Calculated properties

DFT-r2SCAN run on Zr2N (space group P-3m1) finished: DOS within ~0.2 eV of EF = 0.898 states/eV per atom, mean Fermi speed = 2.741 10⁵ m/s
DFT-PBEsol run on InGa5PAs5 (space group P1, No. 1) finished: theoretical energy band gap = 0.33 eV